* GeSiO4 [P2/c], (001)-oriented surface, 4.7 Å thick film: PBE electron affinity 4.26 eV
* ZrHfS4 [I-4m2], (100)-oriented surface, 7.6 Å thick film: HSE06@PBE electron affinity 4.45 eV